RuRhPdPt (P4mm, no. 99)
functional: DFT (r2SCAN)
average net Bader charge per Ru atom: 0.32 e
average net Bader charge per Rh atom: -0.04 e
average net Bader charge per Pd atom: -0.02 e
average net Bader charge per Pt atom: -0.26 e